DFT results

With GFN1-xTB (tight binding), we obtain for Ga₅P₂As₃ in R3m ((0001)-plane biaxial strain: -3%) a strain-induced change in total energy of 18.69 meV/atom and a mean in-plane stress σ∥ (positive = tensile) of -4.505 GPa.

Calculations on Nb₈As₃P₅ in Cm ((001)-plane biaxial strain: +2%) with r2SCAN yield a strain-induced change in total energy of 12.13 meV/atom and a mean in-plane stress σ∥ (positive = tensile) of 5.804 GPa.

Calculations on HgB₂TiO₆ in R3̄ ((0001) plane strained biaxially by +1.5%, remaining dimensions unchanged) with MACE-MPA-0 (machine-learned potential) yield a strain-induced change in total energy of 5.070 meV/atom and a mean in-plane stress σ∥ (positive = tensile) of 4.819 GPa.

Calculations on BaCaMn2O6 in P4/mmm (+1% biaxial strain in the (001) plane) with PET-OMat-S (machine-learned potential) (remark: not the ground state) yield a strain-induced change in total energy of 1.707 meV/atom and a mean in-plane stress σ∥ (positive = tensile) of 2.251 GPa.

Calculations on Bi₂Pt₃Se₂ in I2₁3 (uniaxial [110] strain of -1%) with SevenNet-0 (machine-learned potential) yield a strain-induced change in total energy of -2.972 meV/atom and an applied uniaxial stress (σ > 0 for tension) of -0.267 GPa.

Calculations on NaH in Fm-3m (-0.75% biaxial strain in the (001) plane) with PET-OMAD-S (machine-learned potential) yield a strain-induced change in total energy of 0.255 meV/atom and a mean in-plane stress σ∥ (positive = tensile) of -0.397 GPa.

With rigid-ion Morse (force field), we obtain for ZnMg₅O₆ in P2/m (uniaxial [001] strain of -3.6%) a strain-induced change in total energy of 10.07 meV/atom and an applied uniaxial stress (σ > 0 for tension) of -9.269 GPa.

With EAM (force field), we obtain for W₄Ta in C2/m ((001)-plane biaxial strain: +1.2%) a strain-induced change in total energy of 7.283 meV/atom and a mean in-plane stress σ∥ (positive = tensile) of 5.932 GPa.

Calculations on AgNaClBr in R3m ((0001)-plane biaxial strain: +3%) with PBE yield a strain-induced change in total energy of 4.830 meV/atom and a mean in-plane stress σ∥ (positive = tensile) of 1.096 GPa.

Calculations on TiSiO₄ in Cmmm (uniaxial [001] strain of +1%) with PBEsol yield a strain-induced change in total energy of 1.252 meV/atom and an applied uniaxial stress (σ > 0 for tension) of 4.431 GPa.

Calculations on zinc-blende AlP in F4̄3m (strained +1.5% in shear between [110] and [001]) with PET-OMat-S (machine-learned potential) yield a strain-induced change in total energy of 0.984 meV/atom and a shearing stress of 0.958 GPa.

With WC, we obtain for AgLi₂HF₂ in P3̄m1 ((0001)-plane biaxial strain: -1.5%) a strain-induced change in total energy of 1.752 meV/atom and a mean in-plane stress σ∥ (positive = tensile) of -1.917 GPa.